| formula | system | theory | remark | result |
|---|---|---|---|---|
| Si(111) with a single hydrogen atom chemisorbed on each first-layer silicon atom | etch step (*Si)3Si(CH3) + H2O(g) → (*Si)2Si(CH3)(OH) + *SiH (H2O breaking the Si-Si back bond), 1.15 nm² surface cell | rev-vdW-DF2//r²SCAN+rVV10 | not checked against measurements | pre-reaction adsorption energy (negative = favorable) -0.13 eV; energy of reaction (infinitely separated reactants to product) 0.30 eV |
| ScF3(100) (5-fold-coordinated site) | ligand transfer F* + AlCl(CH3)2 → Cl* + AlF(CH3)2, which hands Cl to a top Sc atom (originally bonded to 5 F; already with 1 Cl in place of as many F), 1.62 nm² surface cell | rev-vdW-DF2//r²SCAN+rVV10 | not checked against measurements | pre-reaction adsorption energy, negative for a bound state -1.91 eV |
| (01-12) InF3 | ligand transfer F* + SOCl2 → Cl* + SOFCl, which hands Cl to a top In atom (originally bonded to 6 F), 1.17 nm² surface cell | rev-vdW-DF2//r²SCAN+rVV10 | not checked against measurements | pre-reaction adsorption energy, negative for a bound state -0.49 eV; reaction energy ΔE = E(separated products) − E(separated reactants) -0.33 eV; ΔE from separated reactants to adsorbed products, prior to desorption -0.48 eV; E_des(product) 0.15 eV |
| clean (10-10) face of InN | reaction H2O(g) → OH* + H* (dissociative adsorption; OH goes to the In atom and H to the N atom) at two top atoms that face each other across a trough (bare In and bare N), 1.61 nm² surface cell | HSE06-D3(BJ)//r²SCAN+rVV10 | not checked against measurements | adsorption energy prior to reaction, negative for binding -0.82 eV; E_rxn (product vs. separated reactants) -2.04 eV |
| (101) surface of α-cristobalite SiO2 with 4.9 Q³ silanols per nm² | reaction O-SiHMe2* + NH3 → O-SiMe2(NH2)* + H2 (co-reactant's ligand exchange; following O-H* + SiH2Me2 → O-SiHMe2* + H2; the grafted Si is bonded to one O of the surface), 1.63 nm² supercell | HSE06-D3(BJ)//r²SCAN+rVV10 with a CCSD(T) cluster correction | not checked against measurements | adsorption energy prior to reaction (negative values indicate binding) -0.66 eV; reaction energy after byproduct desorption, relative to the separated reactants -0.85 eV; reaction energy ΔEr before product desorption, referenced to the separated reactants -0.92 eV; ΔE_des (gaseous product) 0.07 eV |
| hydroxylated β-Ga2O3(010), with 5.8 terminal OH and 5.8 bridging OH per nm² | reaction O-SnI3* + H2O → O-SnI2(OH)* + HI (co-reactant's ligand exchange; following O-H* + SnI4 → O-SnI3* + HI; the grafted Sn is bonded to one O and two OH of the surface), 1.37 nm² cell | rev-vdW-DF2//r²SCAN+rVV10 | not checked against measurements | adsorption energy prior to reaction, negative for binding -0.81 eV; net reaction energy including product desorption, from separated reactants to separated products 0.64 eV; reaction energy at the most stable site found, from separated reactants to separated products 0.45 eV |
| fluorinated wurtzite ZnO(10-10) with 11.9 F/nm² | ligand transfer F* + B(OCH3)3 → OCH3* + BF(OCH3)2, which hands OCH3 to a top Zn atom (originally bonded to 4 F and 1 O), 1.34 nm² surface cell | r²SCAN+rVV10 | not checked against measurements; the surface is metastable, as it has a lower form | pre-reaction adsorption energy, negative for a bound state -1.55 eV; reaction energy ΔE = E(separated products) − E(separated reactants) -0.21 eV; ΔE from separated reactants to adsorbed products, prior to desorption -0.71 eV; E_des(product) 0.50 eV |
| fluorinated α-Al2O3(0001), with 15.3 F per nm² | ligand transfer F* + BI3 → I* + BFI2, which hands I to a top Al atom (originally bonded to 3 O and 3 F), 1.37 nm² cell | rev-vdW-DF2//r²SCAN+rVV10 | not checked against measurements | pre-reaction adsorption energy, negative for a bound state -0.35 eV; overall reaction energy for the lowest-energy surface structure found, separated reactants to separated products 1.11 eV |
| bare Cu(111) surface | reaction GeH4 → GeH3* + H* (dissociative adsorption), 0.88 nm² surface cell | RPBE//r²SCAN+rVV10 | not checked against measurements | adsorption energy prior to reaction, negative for binding 0.40 eV; E_rxn (product vs. separated reactants) -0.07 eV |
| (100) LiF | ligand transfer F* + Zn(acac)2 → acac* + ZnF(acac), which hands acac to a top Li atom (originally bonded to 5 F), 1.18 nm² surface cell | r²SCAN+rVV10 | not checked against measurements; crowded by its periodic images | pre-reaction adsorption energy, negative for a bound state -1.26 eV |
| bare Au(111) surface | reaction WF6 → WF5* + F* (dissociative adsorption), 1.16 nm² surface cell | rev-vdW-DF2//r²SCAN+rVV10 | not checked against measurements | adsorption energy prior to reaction, negative for binding -0.24 eV |
| β-Si3N4(0001) slab with 6.0 NH2 and 6.0 NH surface sites per nm² | reaction Si-N-H* + BCl3 → Si-N-BCl2* + HCl (next cycle's ligand exchange; following N-H* + SiCl4 → N-SiCl3* + HCl and then N-SiCl3* + NH3 → N-SiCl2(NH2)* + HCl and then N-SiCl2(NH2)* + NH3 → N-SiCl(NH2)2* + HCl and then N-SiCl(NH2)2* + NH3 → N-Si(NH2)3* + HCl; the grafted Si is bonded to one NH of the surface), 1.50 nm² supercell | HSE06-D3(BJ)//r²SCAN+rVV10 | not checked against measurements | adsorption energy prior to reaction (negative values indicate binding) -1.86 eV; reaction energy after byproduct desorption, relative to the separated reactants -0.68 eV; reaction energy from separated reactants to separated products at the most favorable site found -0.85 eV; reaction energy ΔEr before product desorption, referenced to the separated reactants -0.97 eV; ΔE_des (gaseous product) 0.29 eV |
| H/Si0.5Ge0.5(100)-(2×1) at a coverage of one H on each dimer atom | etch step (*Ge)2(*SiH)Ge• + CF4(g) → (*Ge)2(*SiH)GeF + CF3(g) (the dangling bond taking F from CF4), 1.22 nm² surface cell | HSE06-D3(BJ)//r²SCAN+rVV10 with a ωB97M-V cluster correction | not checked against measurements; one random arrangement of the alloy | pre-reaction adsorption energy (negative = favorable) -0.15 eV; reaction energy ΔEr (free reactants → free products) 0.82 eV; reaction energy before product desorption (relative to isolated reactants) 0.64 eV; E_des of the gaseous product 0.18 eV |
| AlN (10-10) surface, NH2:Al = 1:1 and H:N = 1:1 in the top layer, NH2 on Al and H on N | reaction N-AlMe(OiPr)* + NH2 → N-Al(NH2)(OiPr)* + Me (ligand's substitution by a radical; following N-H* + AlMe2(OiPr) → N-AlMe(OiPr)* + CH4; the grafted Al is bonded to one N and one NH2 of the surface), 0.93 nm² surface cell | r²SCAN+rVV10 | not checked against measurements | adsorption energy prior to reaction, negative for binding -0.41 eV; net reaction energy including product desorption, from separated reactants to separated products -1.24 eV; energy of the adsorbed products relative to the separated reactants, before desorption -1.47 eV; energy required to desorb the gaseous product 0.23 eV |
| β-ZrF4(100) plus one ZrF4 formula unit | ligand transfer F* + SiCl4 → Cl* + SiFCl3, which hands Cl to the added Zr atom (originally bonded to 6 F; already with 1 Cl in place of as many F), 1.54 nm² surface cell | r²SCAN+rVV10 | not checked against measurements | pre-reaction adsorption energy, negative for a bound state -0.60 eV; reaction energy ΔE = E(separated products) − E(separated reactants) -0.04 eV; ΔE from separated reactants to adsorbed products, prior to desorption -0.66 eV; E_des(product) 0.62 eV; overall reaction energy for the lowest-energy surface structure found, separated reactants to separated products -0.26 eV |
| clean Ge(001) 2×1 | reaction Si3H8(g) → Si3H7* + H* (dissociative adsorption) at the two atoms of one dimer (bare Ge and bare Ge), 2.56 nm² surface cell | HSE06-D3(BJ)//r²SCAN+rVV10 | not checked against measurements | adsorption energy prior to reaction, negative for binding -1.07 eV; E_rxn (product vs. separated reactants) -2.17 eV |
| TiN(111) capped by a complete NH layer occupying the next N layer's sites | reaction N-TiBr3* + NH3 → N-TiBr2(NH2)* + HBr (co-reactant's ligand exchange; following N-H* + TiBr4 → N-TiBr3* + HBr; the grafted Ti is bonded to one N and two NH of the surface), 0.93 nm² surface cell | RPBE//r²SCAN+rVV10 | not checked against measurements | adsorption energy prior to reaction, negative for binding -0.31 eV; net reaction energy including product desorption, from separated reactants to separated products 0.89 eV; reaction energy at the most stable site found, from separated reactants to separated products 0.90 eV; energy of the adsorbed products relative to the separated reactants, before desorption 1.14 eV; energy required to desorb the gaseous product -0.24 eV |
| β2(2×4) reconstruction of otherwise bare GaAs(001) | reaction PH3(g) + CH3* → PH2* + CH4(g) (exchange with a surface group; the molecule's H atom bonds to the surface group's C atom, and the rest of the molecule stays on the surface) at a surface Ga atom at the trench's edge, H on an adjacent As, 2.55 nm² surface cell | RPBE//r²SCAN+rVV10 | not checked against measurements | adsorption energy prior to reaction, negative for binding -0.11 eV; net reaction energy including product desorption, from separated reactants to separated products -0.16 eV; reaction energy at the most stable site found, from separated reactants to separated products -0.67 eV; energy of the adsorbed products relative to the separated reactants, before desorption -0.01 eV; energy required to desorb the gaseous product -0.16 eV |
| clean (-111) facet of monoclinic HfO2 | reaction CCTBA → CO* + C11H10Co2O5* (dissociative adsorption), 1.31 nm² surface cell | rev-vdW-DF2//r²SCAN+rVV10 | not checked against measurements; a more strongly bound state lies off this path | adsorption energy prior to reaction, negative for binding -0.87 eV |
| amorphous Si2N2O surface with 1.7 NH2/nm², 3.4 OH/nm² and 3.4 NH/nm² | etch step (*NH)2(*O)SiF + HF(g) → (*NH)2SiF2 + *OH (HF breaking the Si-O back bond), cleaving the 1.64 Å bond of the Si initially bound to F, O, N and N at 1.59, 1.64, 1.69 and 1.71 Å, respectively, 1.18 nm² slab cell | r²SCAN+rVV10 | not checked against measurements; one patch of a glass that a learned potential made; one site of one small amorphous model; the surface is metastable, as it has a lower form | pre-reaction adsorption energy (negative = favorable) -0.99 eV |
| GaF3(01-12) (5-fold-coordinated site) | ligand transfer F* + AlCl3 → Cl* + AlFCl2, which hands Cl to a top Ga atom (originally bonded to 5 F), 2.01 nm² surface cell | RPBE//r²SCAN+rVV10 | not checked against measurements | pre-reaction adsorption energy, negative for a bound state -0.62 eV |
| free sheet of graphene | etch step O2(g) → 2 O (each on 2 C) (O2 breaking its O-O bond), 1.30 nm² cell | r²SCAN+rVV10 | not checked against measurements | pre-reaction adsorption energy, negative for a bound state -0.12 eV; product energy with respect to the separated reactants 1.86 eV |
| clean (110) face of InSb | reaction CBr4(g) → CBr3* + Br* (dissociative adsorption; CBr3 goes to the Sb atom and Br to the In atom) at two bonded surface atoms (bare In and bare Sb), 1.80 nm² surface cell | rev-vdW-DF2//r²SCAN+rVV10 | not checked against measurements | adsorption energy prior to reaction, negative for binding -0.62 eV; E_rxn (product vs. separated reactants) -2.01 eV |
| α-AlF3(11-20) | ligand transfer F* + SiHCl(CH3)2 → Cl* + SiHF(CH3)2, which hands Cl to a top Al atom (originally bonded to 5 F), 1.39 nm² cell | rev-vdW-DF2//r²SCAN+rVV10 | not checked against measurements | pre-reaction adsorption energy, negative for a bound state -0.89 eV; ΔE from separated reactants to adsorbed products, prior to desorption -0.55 eV |